Calculated properties

compound & space group & system & method & remark & result & lab value \\
\hline
H & Pa-3 & at 4 GPa & RS-DDH & - & calculated minimum vertical band gap 14.12 eV & H2 (solid, P63/mmc): optical gap 10.9 eV (electronic excitation threshold at zero pressure) \\
Ba$_3$Ti$_2$O$_7$ & Fmm2 & -2.25% [010] uniaxial strain & PBEsol+U & - & calculated band gap E$_g$ 2.89 eV & - \\
tantalum diantimonide & Immm & - & r2SCAN meta-GGA & - & D(E) averaged from about 0.2 eV below to about 0.2 eV above E$_F$ 0.759 states/eV per atom & - \\
Au$_2$SnBi$_2$ & P2$_1$/m & - & PET-OMAD-S (machine-learned potential) & - & formation energy from the elements -0.04 eV/atom & - \\
AlGa$_3$P$_4$ & P3m1 & sheared by +5.4% between the [0001] and [1-100] axes & PET-MAD-S 1.6+D3(BJ) (machine-learned potential) & - & lowest zone-center optical phonon frequency (negative if imaginary) 66.11 cm-1 & - \\
YSc$_2$InN$_4$ & Pmm2 & - & SevenNet-0 (machine-learned potential) & - & formation energy from the elements -1.34 eV/atom & - \\
YCuIn3 & I4mm & - & DFT-LDA & - & formation energy from the elements -0.33 eV/atom & - \\
FeZn$_2$Cu & P4/mmm & - & HSE06 hybrid DFT & - & bulk modulus B$_0$ 108 GPa & - \\
Zn$_2$ScPd$_3$ & P4/mmm & in the unit cell of Mg$_2$ScPd$_3$ & optB88-vdW & - & D(E) averaged from about 0.2 eV below to about 0.2 eV above E$_F$ 0.453 states/eV per atom & - \\
Rh$_3$In$_4$ & Cmmm & - & r2SCAN meta-GGA & - & lattice constant a 6.212 Å; b-axis lattice constant 9.123 Å; c-axis lattice parameter 4.534 Å; density 9.926 g cm⁻³; ⟨d$_{NN}$⟩ 2.742 Å & - \\
ZnAl$_2$SnO$_6$ & R3 & - & r2SCAN meta-GGA & - & mean atomic volume 9.7 Å³/atom & - \\
zinc-blende InSb & F-43m & +2% uniaxial strain along [110] & LAK & - & strain-induced change in total energy 2.344 meV atom⁻¹; applied uniaxial stress (σ > 0 for tension) 1.104 GPa & - \\
Na$_2$MnSnS$_4$ & I-4 & - & HSE06 hybrid DFT & doubtful: it relaxed to a cell whose proportions differ from the given one's by over 8% & calculated band gap E$_g$ 3.08 eV & NaSn0.5Mn0.5S2 (alloy, trigonal, R-3m): band gap 0.7 eV \\
CuGaCl$_4$ & I-4 & - & DD-r²SCANH & - & calculated minimum vertical band gap 5.604 eV & - \\
Al$_5$P$_3$BiSb & R3m & - & PET-OMat-S (machine-learned potential) & - & formation energy from the elements -0.29 eV/atom & - \\
Sc2B3N5 & I-4m2 & at 2 GPa & HSE06 hybrid DFT & - & mean atomic volume 8.6 Å³/atom & - \\
Zr2HfN & P63/mmc & - & HSEsol & - & calculated band gap E$_g$ 0.00 eV & - \\
Hg4SSe3 & P3m1 & - & MS-PBEl & doubtful: it includes the strain energy of another functional's geometry & formation energy from the elements -0.15 eV/atom & - \\
L12 AuAg$_3$ & Pm-3m & - & DFT-LDA & doubtful & D(E) averaged from about 0.2 eV below to about 0.2 eV above E$_F$ 0.312 states/eV per atom; mean Fermi speed 10.62 10⁵ m/s & - \\
MgCd$_2$Se$_3$ & Cmc2$_1$ & - & r2SCAN meta-GGA & - & mean atomic volume 28.0 Å³/atom & - \\
Ca$_2$Zr$_3$O$_8$ & C2/m & - & r2SCAN meta-GGA & - & lattice constant a 11.30 Å; b-axis lattice constant 6.513 Å; c-axis lattice parameter 5.422 Å; density 4.301 g cm⁻³; ⟨d$_{NN}$⟩ 2.119 Å; angle β between the conventional lattice vectors a and c 111.2 degrees & - \\
BaK2SnS2Se2 & C2 & - & r2SCAN meta-GGA & doubtful & directionally averaged hole effective mass (harmonic mean) 0.958 mₑ & - \\
LaAg2Al2 & I4/mmm & +1.5% biaxial strain in the (110) plane & DFT-LDA & - & mean atomic volume 20.6 Å³/atom & - \\
aluminum orthovanadate & F-43m & - & LAK & - & mean atomic volume 21.3 Å³/atom & - \\